Calculated properties

r²SCAN predicts that monoclinic RbCrI₃ (100) in C2/m, No. 12 (slab thickness = 6.8 Å) has a highest spin moment of any atom of 3.849 μ_B.

GGA-PBEsol predicts that the (0001) surface of Co2Pt3Ni in P-3m1 (6.4 Å film) has a highest spin moment of any atom of 2.030 μ_B.

TASK gives triclinic Mg₂CuTeO₆ in P1, No. 1 a highest spin moment of any atom of 0.684 μ_B.

GGA-PBEsol predicts that a neutral vacant Al site (site 3 of 4) in trigonal InAl₂PAs₂ in P3m1, No. 156 (supercell size: 48 atoms) has a highest spin moment of any atom of 0.268 μ_B.

HSE12 predicts that trigonal FeCo₄Ni (112̄0) in P3m1, No. 156 (slab thickness = 3.7 Å) (remark: doubtful: the run may have ended in a false, metastable or unconverged electronic or spin state) has a highest spin moment of any atom of 3.350 μ_B.

LDA gives CrAlSe3 in Cmc21 a highest spin moment of any atom of 3.327 μ_B.

rVV10 gives a vanadium atom occupying a Te lattice site (site 3 of 3) in alpha-diarsenic tritelluride in C2/m, No. 12 (sublattice concentration 1/18) a highest spin moment of any atom of 1.432 μ_B.

GGA-PBEsol predicts that tetragonal gadolinium oxide chloride (100) in P4/nmm, No. 129 (slab thickness = 9.7 Å) has a highest spin moment of any atom of 6.856 μ_B.